Calculated properties

## Si₄C₃Ge in P4̄m2
PW91 results
density of states within about 0.4 eV of the Fermi level: 0.168 states/eV per atom

## NaFeAs (sodium iron arsenide) in P4/nmm, V_{Fe}×, 24-atom supercell
DFT-PBEsol results
density of states within about 0.4 eV of the Fermi level: 0.610 states/eV per atom

## YB₂C₂ in P4/mbm, Ti_{Y}, on 1 of 8 sublattice sites
DFT-PBE results
density of states within about 0.4 eV of the Fermi level: 0.178 states/eV per atom

## AgHf2Sb3 in P-4m2, neutral Ag-on-Hf antisite, 24-atom cell
DFT-PBEsol results
remark: doubtful: the average over energy may be far from the value at the Fermi level itself, and can even change the other way
density of states within about 0.4 eV of the Fermi level: 0.495 states/eV per atom

## Ru2Pt in R32
DFT-PBEsol results
density of states within about 0.4 eV of the Fermi level: 1.109 states/eV per atom

## V₂MnFe in P4/mmm, Cr_{Fe}, 25% Cr substitution
DFT-PBE results
density of states within about 0.4 eV of the Fermi level: 0.756 states/eV per atom
spin polarisation near the Fermi level: 14.72 %
net spin moment of the cell: 0.675 μB
largest spin moment on one atom: 0.425 μB

## Ta2Si in Ibam, Ga substituting for Si, under -1% of biaxial strain in the (100) plane, 1 in 8
DFT-r2SCAN results
density of states within about 0.4 eV of the Fermi level: 0.516 states/eV per atom

## PdPt5ZnAl in I212121
DFT-PBEsol results
density of states within about 0.4 eV of the Fermi level: 0.711 states/eV per atom
energy of mixing from Pt6ZnAl and Pd6ZnAl in the P4/mmm structure: -2.742 meV/atom

## HfMn₃Fe₃Si₄Ge₂ in P1
DFT-PBEsol results
remark: not the ground state
density of states within about 0.4 eV of the Fermi level: 0.694 states/eV per atom
spin polarisation near the Fermi level: -20.83 %
largest spin moment on one atom: 1.557 μB
energy of mixing from HfMn3Fe3Ge6 and HfMn3Fe3Si6 in the P2 structure: -5.102 meV/atom

## Si₂CGe in Pmm2, Co_{Si} (next to 2 Ge and 2 Si), on 1 of 16 sublattice sites
DFT-PBE results
density of states within about 0.4 eV of the Fermi level: 0.203 states/eV per atom

## CuGaAl4O8 in F-43m, Mg substituting for Al, 1 in 8
DFT-r2SCAN results
density of states within about 0.4 eV of the Fermi level: 0.208 states/eV per atom

## Cu₂NF in P4̄m2
PBE+rVV10L results
density of states within about 0.4 eV of the Fermi level: 0.377 states/eV per atom

## CuSn₃O₄ in P4mm, Sb_{Sn} (site 1 of 3), on 1 of 12 sublattice sites
rev-vdW-DF2 results
density of states within about 0.4 eV of the Fermi level: 0.122 states/eV per atom

## FeB-type titanium monosilicide in Pnma, Mg_{Ti}, 6.25% Mg substitution
DFT-PBE results
density of states within about 0.4 eV of the Fermi level: 0.426 states/eV per atom

## HfAl₃ (hafnium trialuminide) in C2/m, V_{Hf}×, 32-atom supercell
DFT-PBEsol results
density of states within about 0.4 eV of the Fermi level: 0.304 states/eV per atom

## HfZr3C4 in Pm-3m, neutral Zr vacancy, 32-atom cell
DFT-r2SCAN results
density of states within about 0.4 eV of the Fermi level: 0.246 states/eV per atom